Calculated properties

Calculations on the reaction SiFI2* → SiI2* + F* on Si-terminated HfSi(210) (axes b < c < a) with rev-vdW-DF2 yield a F-Si bond length in the transition state (breaking bond) of 2.41 Å, a modulus of the imaginary harmonic frequency of the transition structure on a rigid slab of 157 cm-1, a q_ads(TS), net Bader charge of -0.95 e and a change in forward activation energy on including zero-point energy of -0.02 eV.